formula	symmetry	method	result
Cr₂SeS₂	No. 2	r2SCAN meta-GGA	density 4.51 g cm⁻³; signed distance to the hull of all other phases (positive above) 8 meV/atom; crystal binding energy relative to isolated atoms 4.05 eV per atom
SrAs2O6	P63/mcm	r2SCAN meta-GGA	density 4.94 g cm⁻³; signed distance to the hull of all other phases (positive above) -94 meV/atom; crystal binding energy relative to isolated atoms 4.67 eV per atom
Sr2Pb2CuFeO6	Pnc2	r2SCAN+U	density 7.17 g cm⁻³; signed distance to the hull of all other phases (positive above) 5 meV/atom
K₃AsS₃	No. 198	r2SCAN+rVV10	density 2.39 g cm⁻³; signed distance to the hull of all other phases (positive above) -61 meV/atom; crystal binding energy relative to isolated atoms 3.28 eV per atom
Bi₂SCl	No. 166	r2SCAN+rVV10	density 6.61 g cm⁻³; signed distance to the hull of all other phases (positive above) 67 meV/atom; crystal binding energy relative to isolated atoms 2.93 eV per atom; DOS at E_F 0.13 per eV per atom
MgCrF3	Pm-3m	r2SCAN meta-GGA	density 3.69 g cm⁻³; crystal binding energy relative to isolated atoms 4.24 eV per atom; DOS at E_F 0.299 per eV per atom
cesium calcium palladium chloride (Cs₂CaPdCl₆)	No. 139	DFT (PBE)	density 3.21 g cm⁻³; signed distance to the hull of all other phases (positive above) 69 meV/atom; crystal binding energy relative to isolated atoms 3.25 eV per atom
Bi₂O₂Te	No. 139	r2SCAN meta-GGA	density 9.43 g cm⁻³; signed distance to the hull of all other phases (positive above) -7 meV/atom; crystal binding energy relative to isolated atoms 3.46 eV per atom